## InAu₃O₂ (space group #166)
SevenNet-0 (machine-learned potential) results
remark: doubtful: it relaxed to a cell whose proportions differ from the given one's by over 8%
lowest optical phonon frequency at Γ (imaginary shown as negative): -86.45 1/cm

## ordered In₀.₅Al₀.₅As₀.₅Sb₀.₅ (space group #156), -0.75% (101̄0) biaxial strain
SevenNet-0 (machine-learned potential) results
lowest optical phonon frequency at Γ (imaginary shown as negative): 54.58 1/cm

## CrTi₃HfN₅ (space group #107)
PET-OMat-S (machine-learned potential) results
lowest optical phonon frequency at Γ (imaginary shown as negative): 93.86 1/cm

## Cd₃SSeTe (space group #156), +3% (0001) biaxial strain
Stillinger-Weber (force field) results
lowest optical phonon frequency at Γ (imaginary shown as negative): 53.75 1/cm

## wurtzite MgS (space group P63mc), -1.6% biaxial strain in the (0001) plane
GGA-PBEsol results
lowest optical phonon frequency at Γ (imaginary shown as negative): 79.22 1/cm
average high-frequency dielectric constant: 4.118
orientationally averaged refractive index in the long-wavelength limit: 2.029
Δn (ne − no): 0.027
expt.: unstrained MgS (Fm-3m): refractive index = 2.268 (at 589 nm, 298 K); unstrained MgS (rock salt, Fm-3m): electronic permittivity = 5.1

## ScBi2FeO6 (space group R3), +0.75% uniaxial strain along [0001]
PET-OMat-S (machine-learned potential) results
remark: not the ground state
lowest optical phonon frequency at Γ (imaginary shown as negative): 80.68 1/cm

## LaLuCO (space group R3m)
SevenNet-0 (machine-learned potential) results
lowest optical phonon frequency at Γ (imaginary shown as negative): 77.14 1/cm

## ZrTi7N4 (space group Amm2), -1% uniaxial strain along [001]
PET-MAD-S 1.6 (machine-learned potential) results
lowest optical phonon frequency at Γ (imaginary shown as negative): 120.6 1/cm

## ordered In₀.₅Ga₀.₅N (space group #160)
GGA-PBEsol results
lowest optical phonon frequency at Γ (imaginary shown as negative): 102.8 1/cm

## HfMoCN (space group #156)
MACE-MPA-0 (machine-learned potential) results
lowest optical phonon frequency at Γ (imaginary shown as negative): 115.0 1/cm

## calcium sulfate (CaSO₄) (space group #216), under uniaxial strain of +0.5% in the [001] direction
MACE-MPA-0+D3(BJ) (machine-learned potential) results
lowest optical phonon frequency at Γ (imaginary shown as negative): -66.59 1/cm

## Ir₂RhAl₃ (space group #123)
PET-OMat-S (machine-learned potential) results
lowest optical phonon frequency at Γ (imaginary shown as negative): 90.33 1/cm